First-principles data

orthorhombic GaIr2YB in Cmcm, #63 | DFT-r2SCAN | electrons per atom (filled shells, Y 4d) 1.9 | band centre from the Fermi level (filled shells, Y 4d) -2.92 eV | electrons per atom (filled shells, Ir 5d) 7.9 | band centre from the Fermi level (filled shells, Ir 5d) -3.22 eV | electrons per atom (filled shells, Ga 4s) 1.2 | band centre from the Fermi level (filled shells, Ga 4s) -7.43 eV
ZnMn2SnO6 in R3 | r2SCAN+U | electron mass (in the ab plane) 1.3 m_e | electron mass (along c) 0.96 m_e
CsCaH2F in P4/mmm | DFT-r2SCAN | mean electron effective mass 0.48 electron masses
orthorhombic VTaO4 in Cmmm, #65 | r2SCAN+U | volume 11.1 Å³ per atom
triclinic LaBN2 in P-1, #2 | r2SCAN shifted to the HSE06 gap | onset of direct absorption at 1 per μm 3.49 eV | calculated onset above band gap 0.24 eV | onset of direct absorption at 10 per μm 3.85 eV | direct absorption at 589 nm 0.00 per μm | efficiency of an ideal solar cell 0.5 μm thick by direct absorption 1.2 %
cubic La3PI3 in I4_132, #214 | r2SCAN+rVV10 | electrons per atom (filled shells, La 5d) 2.2 | band centre from the Fermi level (filled shells, La 5d) -2.87 eV | electrons per atom (filled shells, La 4f) 0.2 | band centre from the Fermi level (filled shells, La 4f) -2.52 eV | electrons per atom (filled shells, P 3p) 3.6 | band centre from the Fermi level (filled shells, P 3p) -3.01 eV
LiCmO2 in P21/c | DFT-r2SCAN | net moment 0.00 μB per formula unit
Sc4Ni3Al16 in P4/mmm | DFT-r2SCAN | mean Bader charge (Sc) 1.34 e | mean Bader charge (Ni) -3.46 e | mean Bader charge (Al) 0.31 e
orthorhombic Np2MgCaO8 in Cmmm, #65 | r2SCAN shifted to the HSE06 gap | refractive index at long wavelengths 2.08 | electronic permittivity 4.34 | refractive index at 589 nm 2.15 | birefringence at long wavelengths 0.337 | birefringence at 589 nm 0.386 | Abbe number 23
MgS2O6·6H2O in P-1 | r2SCAN+rVV10 | formation energy -1.32 eV per atom
La3Ga5ZrO14 in P321 | r2SCAN shifted to the HSE06 gap | onset of direct absorption at 1 per μm 5.70 eV | calculated onset above band gap 0.11 eV | onset of direct absorption at 10 per μm 6.26 eV | direct absorption at 589 nm 0.00 per μm | efficiency of an ideal solar cell 0.5 μm thick by direct absorption 0.0 %
cubic MnMoNbTi in F-43m, #216 | DFT-r2SCAN | mean Bader basin volume (Ti) 10.6 Å³ | mean Bader basin volume (Nb) 16.2 Å³ | mean Bader basin volume (Mo) 20.4 Å³ | mean Bader basin volume (Mn) 15.4 Å³
Pd9PtSn2 in P4/mmm | DFT-r2SCAN | states at the Fermi level 0.61 per eV per atom
monoclinic CrLuO2 in P2/c, #13 | r2SCAN+U | formation energy -2.74 eV per atom
trigonal Al8ZrSc3 in P3m1, #156 | DFT-r2SCAN | states at the Fermi level 0.50 per eV per atom
monoclinic InAg3F7 in Cm, #8 | DFT-r2SCAN | magnetisation 0.074 T | spin polarisation at Fermi level -100 %